First-principles data

Within HSE06, Se_Te (site 1 of 3) in CdMgSTe (P3m1, no. 156) (site fraction 1/12) is found to have a theoretical largest energy gap near the Fermi level of 1.509 eV and a theoretical energy gap between occupied and unoccupied states of 1.509 eV.
Within PBEsol, v_Mo× in C3MoNbTa4 (P3m1, no. 156) (36-atom simulation cell) is found to have a near-Fermi-level density of states (DOS, window half-width ≈ 0.4 eV) of 0.405 states/eV per atom.
Within r2SCAN, As8Ga3In5 (Pm, no. 6) is found to have a unit cell dimension a of 7.292 Å, a lattice parameter b of 4.196 Å and a c-axis length of 13.93 Å.
AuSn (Pm-3m, no. 221) was studied in r2SCAN, where its formation energy equals 0.08 eV per atom. When AuSn (hexagonal, P63/mmc) is measured, the formation enthalpy is -30.5 kJ/mol (298 K).
Within PBEsol, the (110) surface of Ti2Pd2InBi (I-42d) (6.6 Å film) is found to have a work function of 4.21 eV.
Pb_Bi in BiPtSe (P213, no. 198) (site fraction 1/8) was studied in r2SCAN-L, where its near-Fermi-level density of states (DOS, window half-width ≈ 0.4 eV) equals 0.423 states/eV per atom.
Sc_Ni× in AlNiO4Sc (Imma, no. 74) (pure-element reservoirs, 28-atom supercell) was studied in N12 (remark: not the ground state; doubtful: it includes the strain energy of another functional's geometry), where its ΔE_f equals -5.81 eV.
AsBe2P3Sn2 (C2, no. 5) was studied in PBEsol+D3(BJ), where its theoretical largest energy gap near the Fermi level equals 0.777 eV and its theoretical energy gap between occupied and unoccupied states equals 0.777 eV.
C_N (site 2 of 4) in Mo3N4Ta2W (P4mm, no. 99) (site fraction 1/16) was studied in r2SCAN, where its unit cell dimension a equals 3.016 Å, its c-axis length equals 12.60 Å, its average of the 6 shortest interatomic distances from the doping site equals 2.175 Å and its atomic volume change ΔΩ/Ω_0 equals 0.282 %.
Within r2SCAN, a neutral Zn vacancy (4-fold site) in Ba2CuZn3Sn4 (P-4m2) (30-atom cell) is found to have an average outward breathing displacement of the defect's nearest neighbours of -0.086 Å and a maximum displacement of a host atom from its unrelaxed position of 0.124 Å.
Within r2SCAN+D3(BJ), H substituting for O (site 3 of 3) in Ta2O5 (Cmmm) (10% H) is found to have a net spin magnetisation per cell of 0.920 μ_B and a largest atomic spin magnetic moment of 0.172 μ_B.
Within OFR2, Pb substituting for Ge (site 1 of 3) in HfCo6Ge4Si2 (P312) (1 in 12) (remark: doubtful: the cells may differ in a second way, such as a distortion that only some of them made, so their differences needn't come from the stated change) is found to have a near-Fermi-level density of states (DOS, window half-width ≈ 0.4 eV) of 0.619 states/eV per atom.
SiTiW (Pnma, no. 62) was studied in LDA (remark: doubtful: it includes the strain energy of another functional's geometry), where its formation energy equals -0.60 eV per atom.
Within MACE-MPA-0 (machine-learned potential), AlAu2CaGa (P4/nmm, no. 129) is found to have a lowest zone-centre optic mode frequency (negative when imaginary) of 34.25 cm-1.
Ti_Pd× (next to 10 Pd and 2 Ti) in Pd7Ti (Fm-3m, no. 225) (32-atom simulation cell) was studied in r2SCAN, where its near-Fermi-level density of states (DOS, window half-width ≈ 0.4 eV) equals 0.824 states/eV per atom.
Within r2SCAN, the pyrite-type O2Rh (001) surface (thickness t = 14.4 Å) is found to have a work function of 5.80 eV.
Within PBEsol, O_i× in As4CaIn2Sr2 (P-1, no. 2) (36-atom simulation cell) is found to have a theoretical energy gap between occupied and unoccupied states of 0.162 eV.
The (11-20) surface of BaSbAs (P3m1) (7.2 Å film) was studied in r2SCAN+SOC, where its work function equals 3.12 eV.
Pd3Pt2Y (R-3m, no. 166) was studied in PBEsol, where its lowest zone-centre optic mode frequency (negative when imaginary) equals 66.89 cm-1.
Within r2SCAN+SOC, v_Si× in PtSiY2 (Amm2, no. 38) (24-atom simulation cell) is found to have a near-Fermi-level density of states (DOS, window half-width ≈ 0.4 eV) of 0.529 states/eV per atom.
Within HSE12, a (010) film of MgTe (~14 Å thick, outermost Te replaced by Se) is found to have a theoretical bandgap of 3.14 eV.
Within r2SCAN50, S_Mn× (site 1 of 2) in graţianite (Bi2MnS4) (28-atom simulation cell) (remark: not the ground state; doubtful) is found to have a theoretical largest energy gap near the Fermi level of 1.895 eV.
Within LDA, Hf_Ta (3-fold site) in hexagonal perovskite Ba5O15Ta4 (site fraction 1/4) is found to have a net spin magnetisation per cell of 1 μ_B and a largest atomic spin magnetic moment of 0.301 μ_B.
Si_Al (site 2 of 2) in AlAs4Ga3 (R3m, no. 160) (site fraction 1/6) was studied in r2SCAN, where its unit cell dimension a equals 4.022 Å, its c-axis length equals 78.21 Å, its average of the 4 shortest interatomic distances from the doping site equals 2.402 Å and its atomic volume change ΔΩ/Ω_0 equals 0.138 %.